DFT results

HSE06 hybrid DFT predicts that Ga on Zr's site next to Ta on Zr's site in monoclinic ZrO2 (P21/c) (charge +1, spin 1/2, about C1 symmetry, nucleus: Zr with 7 O at 2.04 to 2.27 Å, 2.27 Å from the atom with the most spin) (remark: a lower, rearranged state exists; the isotropic part is numerically unsure by about 3 MHz; the isotropic part lacks core polarization) has a ⁹¹Zr hyperfine interaction tensor eigenvalue closest to zero of 8.55 MHz, an intermediate-magnitude principal value of the ⁹¹Zr hyperfine tensor of 9.25 MHz and a ⁹¹Zr hyperfine interaction tensor eigenvalue of greatest magnitude of 10.8 MHz.
HSE06 hybrid DFT gives aluminum at the zirconium position adjacent to tungsten at the hafnium position (Al_Zr–W_Hf) in ordered Hf0.5Zr0.5O2 (#7) (polar orthorhombic phase, Hf and Zr in alternate (001) planes, charge -2, spin 3/2, about C1 symmetry, nucleus: Zr with 7 O at 2.02 to 2.41 Å, 3.06 Å from the atom with the most spin) (remark: hardly checked against measurements for such a metal; the isotropic part is numerically unsure by about 3 MHz; the isotropic part lacks core polarization) a ⁹¹Zr hyperfine interaction tensor eigenvalue closest to zero of 3.02 MHz, an intermediate-magnitude principal value of the ⁹¹Zr hyperfine tensor of 5.32 MHz and a ⁹¹Zr hyperfine interaction tensor eigenvalue of greatest magnitude of 6.50 MHz.